Calculated properties

We ran PBEsol on Ba2N (space group R-3m) (-1.2% biaxial strain in the (0001) plane) and found that its density of states N(E) averaged over approximately EF ± 0.2 eV is 0.675 states/eV per atom, its average Fermi velocity is 2.811 10⁵ m/s, its intraband plasma frequency ωp (isotropic average) is 2.320 eV, its ωp (basal plane) is 2.737 eV, its c-axis unscreened plasma energy is 1.077 eV and its ρ × λ (directional average) is 26.99 10⁻¹⁶ Ω m².